First-principles data

| formula | symmetry | functional | remark | result |
|---|---|---|---|---|
| YGaF6 | Fm-3m | SevenNet-0 (machine-learned potential) | - | bulk modulus 93 GPa |
| SrB2C2 | I4/mcm | PET-OMAD-S (machine-learned potential) | without LO-TO splitting | maximum zone-center phonon frequency (no LO-TO splitting) 1272 cm⁻¹ |